First-principles data

polar Pca2_1 Hf0.5Zr0.5O2(001) slab between the (110) faces of two molybdenum electrodes shorted together, 8 cation planes thick, ordered alloy, bcc Mo strained to fit the film, abrupt single-domain model, polarization counted from cubic fluorite, with Pt in place of the metal of the electrode's first plane at its top interface, polarized away from the top interface, at the interface that the polarization points toward / r²SCAN+rVV10 (remark: not checked against measurements; an electrode reconstructed; the film reconstructed here) / areal density of contacts from the film's Zr to the electrode's Mo 13.9 per nm² / shortest length of contacts from the film's Zr to the electrode's Mo 2.81 Å / mean length of contacts from the film's Zr to the electrode's Mo 3.20 Å